DFT results

Crystal, Symmetry, Case, Functional, Remark, Computed energy gap [eV]
VPtTe4, P2/m, P = 8 GPa, DFT-LDA, -, 0.00
KHV2O6, R3, -, B3LYP, -, 3.94
BaPbTi2O6, Amm2, +1.6% uniaxial deformation along [001], DFT (PBEsol), -, 2.33
PdAuSn8, C222, "+1.6% biaxial strain parallel to (010), zero out-of-plane strain", rSCAN, -, 0.00
V2Pt3SSe9, P3m1, +0.75% shear strain between [0001] and [1-100], PBE+D3(BJ), -, 0.00
Rb2TiCl6, Fm-3m, fixed Rb2ZrCl6 cell, HSE06 hybrid DFT, -, 3.57
YAl3N4, Pm-3m, on the lattice of ScAl3N4, DFT (PBE), -, 1.63
BaCaTi2O6, P4/mmm, -, PBE+U, -, 2.07
Mg2SSe, P3m1, -, DFT (PBEsol), -, 2.62
FeBr2, -, 2D sheet, HSE06 hybrid DFT, "doubtful: the run may have ended in a false, metastable or unconverged electronic or spin state", 0.00
CdZn2O3, Cm, +1.5% shear strain between [100] and [010], PBEsol+D3(BJ), -, 0.17
Mg2STe, P3m1, "biaxial ε_∥ = +2%, (0001) plane", DFT (PBEsol), -, 1.69